First-principles data

Calculations on the (101) surface plane of BaMn2Ge2 [I4/mmm] (3.8 Å thick film) with PBEsol yield an electronic density of states near the Fermi level (within about 0.2 eV) of 0.742 states/eV per atom, an electron spin polarization in an energy window around EF of 27.02 % and a maximum spin magnetic moment on a single atom of 3.060 Bohr magnetons.

With HSE06, we obtain for LiInP2O7 [P2_1] a computed largest eigenvalue gap in the neighborhood of the Fermi level of 6.181 eV and a computed energy gap between occupied and unoccupied states of 6.181 eV.

Calculations on substitutional Ge on the In site (Ge(In)) (site 2 of 6) in In2NP [P3m1] (1 in every 18 substituted) with N12 (remark: doubtful: it includes the strain energy of another functional's geometry) yield a ΔE_sub of -0.5 eV.

Calculations on Na3LiMn2Br4Cl4 [Pm] with r²SCAN yield an average bond length from Li to its 6 closest atoms of 2.682 Å and an average bond length from Na to its 6 closest atoms of 2.869 Å.

With r²SCAN, we obtain for substitutional Si on the Nb site (Si(Nb)) in NbO [Pm-3m] (1 in every 12 substituted) an electronic density of states near the Fermi level (within about 0.4 eV) of 0.335 states/eV per atom.

Calculations on Ni2Cu2AlIn2 [Amm2] with r²SCAN yield an electronic density of states near the Fermi level (within about 0.4 eV) of 0.370 states/eV per atom.

With PBEsol, we obtain for In8Ga4Sb5P7 [C2] a formation enthalpy of -0.1 eV atom⁻¹.

With r²SCAN+SOC, we obtain for the (001) surface plane of PtAu5Cu6 [Immm] (5.9 Å thick film) an electronic density of states near the Fermi level (within about 0.2 eV) of 0.271 states/eV per atom.

With HSE06, we obtain for the (110) surface plane of CaRhP [I4_1md] (10.2 Å thick film) a computed Eg of 0.0 eV.

With PET-OMat-S (machine-learned potential), we obtain for the (100) surface plane of BaSr2Ga2Si2 [Immm] (10.4 Å thick film) a surface energy of 0.7 J m-2.

Calculations on MgTiTa [P4/nmm] with MS1 yield an electronic density of states near the Fermi level (within about 0.4 eV) of 0.934 states/eV per atom.

Calculations on CdS [R3m] with HSE06 yield a lattice constant a of 4.166 Å, a unit-cell parameter c of 40.71 Å, a theoretical density of 4.705 g cm⁻³, an average distance from each atom to its closest neighbor of 2.548 Å and a smallest interatomic separation of 2.547 Å. In experiments on CdS (wurtzite, P63mc), the density is 4.83 g/cm³.

With optB88-vdW, we obtain for substitutional Cu on the Ir site (Cu(Ir)) in ZrIrRhIn [I-4m2] (1 in every 8 substituted) (remark: doubtful: it includes the strain energy of another functional's geometry) a ΔE_sub of 1.3 eV.

With r²SCAN, we obtain for the (110) surface plane of CrIrAl2 [Fm-3m] (4.2 Å thick film) a computed Eg of 0.0 eV.

With HSE06, we obtain for a (110) film of IrCu (about 8 Å thick ({110} on the underlying tetragonal axes)) an electronic density of states near the Fermi level (within about 0.2 eV) of 0.643 states/eV per atom.

Calculations on the (100) surface plane of Ta4CoSi [I422] (9.2 Å thick film) with PBEsol yield a surface energy of 3.3 J m-2.

With HSE06, we obtain for substitutional N on the O site (N(O)) (site 7 of 8) in LaCuW2O8 [P-1] (1 in every 16 substituted) a computed largest eigenvalue gap in the neighborhood of the Fermi level of 1.561 eV, a computed energy gap between occupied and unoccupied states of 1.076 eV, a net μ_spin per cell of 1 Bohr magnetons and a maximum spin magnetic moment on a single atom of 0.726 Bohr magnetons.

Calculations on the (100) surface plane of FeIr2Pt [I-4m2] (7.6 Å thick film) with MS-PBEl yield a vacuum work function of 5.2 eV.

Calculations on the (010) surface plane of TaW3Mo4 [Immm] (8.9 Å thick film) with r²SCAN yield a vacuum work function of 4.7 eV.

Calculations on HfZr3Se6Te2 [P3m1] with r²SCAN+D3(BJ) yield an electronic density of states near the Fermi level (within about 0.4 eV) of 0.164 states/eV per atom.

With r²SCAN+D3(BJ)-ATM, we obtain for substitutional Sr on the La site (Sr(La)) in CaLa2Pd3 [P4/mmm] (1 in every 8 substituted) an electronic density of states near the Fermi level (within about 0.4 eV) of 0.528 states/eV per atom.

With PBEsol, we obtain for substitutional Pd on the Ti site (Pd(Ti)) in alpha-Ti2O3 (1 in every 16 substituted) a ΔE_sub of 4.8 eV.

Calculations on the (11-20) surface plane of InGeTe2 [R-3m] (4.3 Å thick film) with PBEsol yield a vacuum work function of 4.3 eV.

With r²SCAN+rVV10, we obtain for a neutral Ta antisite on the Ti site (Ta(Ti)) in Ta2TiO6 [P4_2/mnm] (36 atoms/cell) an electronic density of states near the Fermi level (within about 0.4 eV) of 0.226 states/eV per atom, an electron spin polarization in an energy window around EF of 21.65 %, a net μ_spin per cell of 0.856 Bohr magnetons and a maximum spin magnetic moment on a single atom of 0.569 Bohr magnetons.

With SCAN+rVV10, we obtain for the (110) surface plane of YTaIr2Sb2 [Pmn2_1] (12.0 Å thick film) an ionization potential of 3.9 eV.

With SOGGA, we obtain for the (110) surface of HfAuAg [P4/mmm] (7.5 Å film) a vacuum work function of 4.4 eV.

Calculations on a neutral Zn-on-Al antisite (site 2 of 3) in Ba2Ag3ZnAl4 [P-4m2] (40-atom cell, from the pure elements) with PBEsol yield a ΔEf of 0.3 eV.

Calculations on a freestanding sheet of GeSbTe3 with PBEsol yield an electronic density of states near the Fermi level (within about 0.4 eV) of 0.505 states/eV per atom.

Calculations on IrGa2O6 [Pnnm] with HSEsol+SOC yield an electronic density of states near the Fermi level (within about 0.4 eV) of 0.184 states/eV per atom.

Calculations on the (0001) surface plane of Rh7Pt2 [P-31m] (13.2 Å thick film) with PBEsol yield an electronic density of states near the Fermi level (within about 0.2 eV) of 1.550 states/eV per atom.

Calculations on the (100) surface plane of In2AlSb3 [Pmmn] (12.5 Å thick film) with LDA yield a vacuum work function of 4.4 eV.

Calculations on Ba2AgAu4Sb3 [P-4m2] with r²SCAN yield a volume of 26 A^3/atom.